r²SCAN gives an In atom (neighbours O at 2.05, 2.13, 2.18, 2.20 and 2.27 Å; H at 2.09 Å; nearest metal Zn at 3.02 Å; 2.09 Å from the defect) at interstitial H (charge 0; as H on metal; nearest metals Zn at 1.8 Å, Zn at 1.9 Å, In at 2.1 Å, Zn at 2.1 Å and In at 3.2 Å) in a-In–Ga–Zn–O with cation ratio In:Ga:Zn = 5:1:6 (remark: a learned potential made the glass; the structure isn't a minimum in HSE06; this method's Ga and In couplings were 30 to 70% too small in two measured radicals; the isotropic part lacks core polarization; this form is never the stable one in HSE06) a ¹¹⁵In isotropic hyperfine coupling constant of -91.0 MHz, a smallest-magnitude eigenvalue of the In-115 hyperfine matrix of -75.0 MHz, a middle eigenvalue of the In-115 hyperfine matrix (ordered by magnitude) of -97.0 MHz and a ¹¹⁵In hyperfine coupling tensor principal component (largest in magnitude) of -102 MHz.

r²SCAN predicts that an In atom (neighbours O at 2.06, 2.10 and 2.26 Å; nearest metal Zn at 2.76 Å; 2.35 Å from the defect) with the most spin in its sphere at an O vacancy holding one H (charge 0; as H on metal; the missing O was bonded to 2 In and 1 Zn; nearest metals Zn at 1.7 Å, In at 2.3 Å, In at 2.4 Å, Ga at 3.2 Å and Ga at 3.7 Å) in InGaZnO4 in a low-density amorphous state at 4.75 g/cm³ (remark: not checked against measurements; a learned potential made the glass; this method's Ga and In couplings were 30 to 70% too small in two measured radicals; the isotropic part lacks core polarization; this form is never the stable one in HSE06) has a ¹¹⁵In isotropic hyperfine coupling constant of 4792 MHz, a smallest-magnitude eigenvalue of the In-115 hyperfine matrix of 4709 MHz, a middle eigenvalue of the In-115 hyperfine matrix (ordered by magnitude) of 4719 MHz and a ¹¹⁵In hyperfine coupling tensor principal component (largest in magnitude) of 4948 MHz.

r²SCAN gives an In atom (neighbours O at 2.11, 2.11, 2.18, 2.21 and 2.31 Å; nearest metal Zn at 3.07 Å; 1.97 Å from the defect) with the most spin in its sphere at an O vacancy (charge +1; the missing O was bonded to 3 In; nearest metals In at 2.0 Å, In at 2.1 Å, In at 2.3 Å, In at 3.3 Å and Ga at 3.6 Å) in a-In–Ga–Zn–O with cation ratio In:Ga:Zn = 3:1:1 (remark: not checked against measurements; a learned potential made the glass; it may ionize in a larger cell; this method's Ga and In couplings were 30 to 70% too small in two measured radicals; the isotropic part lacks core polarization; this form is never the stable one in HSE06) a ¹¹⁵In isotropic hyperfine coupling constant of 1207 MHz, a smallest-magnitude eigenvalue of the In-115 hyperfine matrix of 1170 MHz, a middle eigenvalue of the In-115 hyperfine matrix (ordered by magnitude) of 1176 MHz and a ¹¹⁵In hyperfine coupling tensor principal component (largest in magnitude) of 1276 MHz.

r²SCAN predicts that an In atom (neighbours O at 2.10, 2.16, 2.17, 2.18, 2.23 and 2.30 Å; nearest metal Zn at 3.11 Å; 3.36 Å from the defect) at interstitial H (charge 0; as H on metal; nearest metals Zn at 1.7 Å, In at 1.8 Å, Zn at 2.7 Å, Ga at 3.3 Å and In at 3.4 Å) in a-In–Ga–Zn–O with cation ratio In:Ga:Zn = 1:1:2 (remark: a learned potential made the glass; the structure isn't a minimum in HSE06; this method's Ga and In couplings were 30 to 70% too small in two measured radicals; the isotropic part lacks core polarization; this form is never the stable one in HSE06) has a ¹¹⁵In isotropic hyperfine coupling constant of -75.1 MHz, a smallest-magnitude eigenvalue of the In-115 hyperfine matrix of -74.2 MHz, a middle eigenvalue of the In-115 hyperfine matrix (ordered by magnitude) of -74.9 MHz and a ¹¹⁵In hyperfine coupling tensor principal component (largest in magnitude) of -76.2 MHz.

HSE06 on r2SCAN geometries gives an In atom (neighbours O at 2.10, 2.11, 2.13, 2.26, 2.31 and 2.34 Å; nearest metal Ga at 3.09 Å; 4.88 Å from the defect) at an O vacancy (charge +1; the missing O was bonded to 3 Ga; nearest metals Ga at 1.9 Å, Ga at 2.0 Å, Ga at 2.5 Å, In at 3.2 Å and Ga at 3.3 Å) in amorphous In-Ga oxide (In:Ga = 1:2) (remark: not checked against measurements; a learned potential made the glass; it may ionize in a larger cell; this method's Ga and In couplings were 30 to 70% too small in two measured radicals; the isotropic part lacks core polarization; this form is never the stable one in HSE06) a ¹¹⁵In isotropic hyperfine coupling constant of 96.0 MHz, a smallest-magnitude eigenvalue of the In-115 hyperfine matrix of 95.0 MHz, a middle eigenvalue of the In-115 hyperfine matrix (ordered by magnitude) of 95.0 MHz and a ¹¹⁵In hyperfine coupling tensor principal component (largest in magnitude) of 99.0 MHz.

r²SCAN predicts that an In atom (neighbours O at 2.07, 2.12, 2.24, 2.29, 2.29 and 2.42 Å; nearest metal Zn at 3.14 Å; 4.12 Å from the defect) at an O vacancy (charge +1; the missing O was bonded to 1 In and 2 Zn; nearest metals Zn at 1.8 Å, In at 2.0 Å, Zn at 2.3 Å, Zn at 3.4 Å and Zn at 3.5 Å) in amorphous In-Zn mixed oxide with a molar In-to-Zn ratio of 1:1 (remark: not checked against measurements; a learned potential made the glass; this method's Ga and In couplings were 30 to 70% too small in two measured radicals; the isotropic part lacks core polarization; this form is never the stable one in HSE06) has a ¹¹⁵In isotropic hyperfine coupling constant of 25.9 MHz, a smallest-magnitude eigenvalue of the In-115 hyperfine matrix of 24.2 MHz, a middle eigenvalue of the In-115 hyperfine matrix (ordered by magnitude) of 24.2 MHz and a ¹¹⁵In hyperfine coupling tensor principal component (largest in magnitude) of 29.4 MHz.

r²SCAN predicts that an In atom (neighbours O at 2.03, 2.06, 2.10, 2.21 and 2.30 Å; nearest metal Ga at 3.13 Å; 2.44 Å from the defect) at an O vacancy (charge +1; the missing O was bonded to 3 In; nearest metals In at 2.1 Å, In at 2.4 Å, In at 3.2 Å, In at 3.3 Å and Ga at 3.5 Å) in a-In–Ga–Zn–O with cation ratio In:Ga:Zn = 3:2:1 (remark: not checked against measurements; a learned potential made the glass; it may ionize in a larger cell; this method's Ga and In couplings were 30 to 70% too small in two measured radicals; the isotropic part lacks core polarization; this form is never the stable one in HSE06) has a ¹¹⁵In isotropic hyperfine coupling constant of 542 MHz, a smallest-magnitude eigenvalue of the In-115 hyperfine matrix of 531 MHz, a middle eigenvalue of the In-115 hyperfine matrix (ordered by magnitude) of 533 MHz and a ¹¹⁵In hyperfine coupling tensor principal component (largest in magnitude) of 563 MHz.

r²SCAN predicts that an In atom (neighbours O at 2.04, 2.05, 2.09 and 2.09 Å; nearest metal Ga at 2.83 Å; 4.62 Å from the defect) at an O vacancy holding one H (charge 0; as H on metal; the missing O was bonded to 2 Ga and 1 Zn; nearest metals Ga at 1.7 Å, Zn at 2.0 Å, Ga at 2.8 Å, Ga at 3.3 Å and Ga at 3.3 Å) in a-In–Ga–Zn–O with cation ratio In:Ga:Zn = 1:3:2 (remark: not checked against measurements; a learned potential made the glass; it may ionize in a larger cell; this method's Ga and In couplings were 30 to 70% too small in two measured radicals; the isotropic part lacks core polarization; this form is never the stable one in HSE06) has a ¹¹⁵In isotropic hyperfine coupling constant of 248 MHz, a smallest-magnitude eigenvalue of the In-115 hyperfine matrix of 235 MHz, a middle eigenvalue of the In-115 hyperfine matrix (ordered by magnitude) of 239 MHz and a ¹¹⁵In hyperfine coupling tensor principal component (largest in magnitude) of 271 MHz.